Simulation summary

1. Ca3Mn2W2O12 [P1]: derived from displacements and Berry phases for the dielectric response (r²SCAN+U) average frequency ω_avg of the polar lattice vibrations 228 cm-1
2. ScVO3 [Pnma, No. 62]: derived from displacements and Berry phases for the dielectric response (r²SCAN+U) average frequency ω_avg of the polar lattice vibrations 238 cm-1
3. TiTaVO6 [P-421m, No. 113]: derived from displacements and Berry phases for the dielectric response (r²SCAN) average frequency ω_avg of the polar lattice vibrations 39 cm-1
4. NbVO4 [I41md]: derived from displacements and Berry phases for the dielectric response (r²SCAN) average frequency ω_avg of the polar lattice vibrations 74 cm-1
5. Gd5Ti2TaO14 [P1]: derived from displacements and Berry phases for the dielectric response (r²SCAN) average frequency ω_avg of the polar lattice vibrations 69 cm-1
6. NaBiFeNbO6 [R3, No. 146]: derived from displacements and Berry phases for the dielectric response (r²SCAN+U) average frequency ω_avg of the polar lattice vibrations 165 cm-1
7. CaBiFeTiO6 [R3, No. 146]: derived from displacements and Berry phases for the dielectric response (r²SCAN+U) average frequency ω_avg of the polar lattice vibrations 146 cm-1
8. perovskite CdVO3 [Pnma]: derived from displacements and Berry phases for the dielectric response (r²SCAN+U) average frequency ω_avg of the polar lattice vibrations 115 cm-1
9. Bi3FeMo2O12 [C2/c]: derived from displacements and Berry phases for the dielectric response (r²SCAN+U) average frequency ω_avg of the polar lattice vibrations 101 cm-1
10. TiNbVO6 [P21, No. 4]: derived from displacements and Berry phases for the dielectric response (r²SCAN) average frequency ω_avg of the polar lattice vibrations 88 cm-1
11. CaVO3 [P21/c, No. 14]: derived from displacements and Berry phases for the dielectric response (r²SCAN+U) average frequency ω_avg of the polar lattice vibrations 186 cm-1
12. LiCr(TeO3)2 [P3, No. 143]: derived from displacements and Berry phases for the dielectric response (r²SCAN+U) average frequency ω_avg of the polar lattice vibrations 284 cm-1
13. BaSr3Mn4O12 [Im-3m, No. 229]: derived from displacements and Berry phases for the dielectric response (r²SCAN+U) average frequency ω_avg of the polar lattice vibrations 138 cm-1
14. TaVO4 [I41md, No. 109]: derived from displacements and Berry phases for the dielectric response (r²SCAN+U) average frequency ω_avg of the polar lattice vibrations 155 cm-1
15. low-temperature tetragonal La2NiO4: derived from displacements and Berry phases for the dielectric response (r²SCAN+U) average frequency ω_avg of the polar lattice vibrations 182 cm-1